First-principles data

r2SCAN gives orthorhombic Tb$_{2}$FeCo$_{2}$ (space group Immm) a ρ$_{calc}$ of 9.08 g/cm³, an energy relative to the most stable decomposition products of 42 meV per atom and an electronic density of states at the Fermi level N(E$_{F}$) of 0.64 per eV per atom.

r2SCAN+rVV10 predicts that MgSbF5 (space group P21/c) has a ρ$_{calc}$ of 4.27 g/cm³, an energy relative to the most stable decomposition products of 38 meV per atom and a cohesive energy of 4.35 eV/atom.

Experimentally, CuAlGeSe4 (tetragonal) has a density of 4.75 g/cm³ (experimental density). r2SCAN predicts that tetragonal CuAlGeSe$_{4}$ (space group I$\bar{4}$) has a ρ$_{calc}$ of 4.86 g/cm³, an energy relative to the most stable decomposition products of -5 meV per atom and a cohesive energy of 3.64 eV/atom.

r2SCAN predicts that orthorhombic SrLa$_{3}$MgAlO$_{8}$ (space group Amm2) has a ρ$_{calc}$ of 6.17 g/cm³, an energy relative to the most stable decomposition products of 5 meV per atom and a cohesive energy of 6.43 eV/atom.

rev-vdW-DF2 predicts that orthorhombic ZrSe$_{5}$ (space group Cmcm) has a ρ$_{calc}$ of 5.13 g/cm³, an energy relative to the most stable decomposition products of 20 meV per atom and an electronic density of states at the Fermi level N(E$_{F}$) of 0.01 per eV per atom.

r2SCAN+rVV10 gives Zn2SnSiAs4 (space group I-4) a ρ$_{calc}$ of 5.20 g/cm³, an energy relative to the most stable decomposition products of 7 meV per atom and a cohesive energy of 3.24 eV/atom.

r2SCAN+U gives triclinic Cu$_{8}$Mn$_{7}$FeO$_{16}$ (space group P$\bar{1}$) a ρ$_{calc}$ of 5.42 g/cm³ and an energy relative to the most stable decomposition products of 5 meV per atom.

r2SCAN predicts that tetragonal ScVGe (space group I4/mmm) (nonmagnetic calculation) has a ρ$_{calc}$ of 5.48 g/cm³, a cohesive energy of 4.84 eV/atom and an electronic density of states at the Fermi level N(E$_{F}$) of 1.051 per eV per atom.

r2SCAN predicts that Al3ErNi2 (space group No. 191) has a ρ$_{calc}$ of 6.57 g/cm³, an energy relative to the most stable decomposition products of -9 meV per atom and an electronic density of states at the Fermi level N(E$_{F}$) of 0.35 per eV per atom.

r2SCAN gives orthorhombic Ti$_{2}$ZnN (space group Cmcm) a ρ$_{calc}$ of 5.78 g/cm³, an energy relative to the most stable decomposition products of -8 meV per atom, a cohesive energy of 5.08 eV/atom and an electronic density of states at the Fermi level N(E$_{F}$) of 0.52 per eV per atom.

r2SCAN+rVV10 predicts that rhombohedral Bi$_{3}$SbSe$_{6}$ (space group R3m) has a ρ$_{calc}$ of 7.09 g/cm³, an energy relative to the most stable decomposition products of 8 meV per atom and a cohesive energy of 3.06 eV/atom.

r2SCAN gives monoclinic K$_{2}$Mo$_{3}$Se$_{18}$ (space group P2$_{1}$) a ρ$_{calc}$ of 4.58 g/cm³, an energy relative to the most stable decomposition products of 22 meV per atom and a cohesive energy of 3.27 eV/atom.

HSEsol gives monoclinic Li$_{24}$Nb$_{7}$WO$_{32}$ (space group Cm) a ρ$_{calc}$ of 4.36 g/cm³ and an energy relative to the most stable decomposition products of 13 meV per atom.

r2SCAN predicts that rhombohedral Na$_{2}$Pd$_{3}$Tl (space group R$\bar{3}$m) has a ρ$_{calc}$ of 8.05 g/cm³, an energy relative to the most stable decomposition products of -49 meV per atom, a cohesive energy of 3.03 eV/atom and an electronic density of states at the Fermi level N(E$_{F}$) of 0.34 per eV per atom.

r2SCAN predicts that trigonal LiBi$_{9}$Si$_{6}$O$_{26}$ (space group P3) has a ρ$_{calc}$ of 7.13 g/cm³, an energy relative to the most stable decomposition products of 45 meV per atom and a cohesive energy of 5.04 eV/atom.

r2SCAN predicts that rhombohedral Li$_{6}$Al (space group R$\bar{3}$m) has a ρ$_{calc}$ of 0.88 g/cm³, an energy relative to the most stable decomposition products of 22 meV per atom, a cohesive energy of 1.92 eV/atom and an electronic density of states at the Fermi level N(E$_{F}$) of 0.43 per eV per atom.